Simulation summary

BiCo2MoO4NF2 [I4mm] was studied in r²SCAN+rVV10, where its net spin moment equals 0.00 μB per atom.

Fe₂CrO₆ [R3m] was studied in r²SCAN+U, where its net spin moment equals 0.00 μB per atom.

Within r²SCAN+U, TiTaO₃ [P1̄] is found to have a net spin moment of 0.00 μB per atom.

Within r²SCAN+U, Mn₃FeV₂F₁₂ [Cmm2] is found to have a net spin moment of 0.06 μB per atom.

Within r²SCAN, Tl₅Si₂ [Imma] is found to have a net spin moment of 0.00 μB per atom.

Ru₂IrO₆ [P2₁/c] was studied in r²SCAN, where its net spin moment equals 0.00 μB per atom.

Sr₂ZnO₂(SeO₄) [Pca2₁] was studied in r²SCAN, where its net spin moment equals 0.00 μB per atom.

Cr2Ga3Si [P4mm] was studied in r²SCAN, where its net spin moment equals 0.12 μB per atom.

Within r²SCAN, Mn₂WN₃ [Cm] is found to have a net spin moment of 0.00 μB per atom.

CrZn₃P₄ [R3̄m] was studied in r²SCAN+rVV10, where its net spin moment equals 0.00 μB per atom.

Within r²SCAN, KCo₂N₂ [I4/mcm] is found to have a net spin moment of 0.00 μB per atom.

Nb₅Se₈ [C2/m] was studied in r²SCAN+rVV10, where its net spin moment equals 0.00 μB per atom.

Within r²SCAN+rVV10, ZnInTe [Amm2] is found to have a net spin moment of 0.00 μB per atom.

Within r²SCAN, Li3In2Se4F [Cm] is found to have a net spin moment of 0.00 μB per atom.

Ti₂RuSi [Fm3̄m] was studied in r²SCAN, where its net spin moment equals 0.00 μB per atom.

Within r²SCAN+rVV10, NH₄CuF₃ [Fdd2] is found to have a net spin moment of 0.00 μB per atom.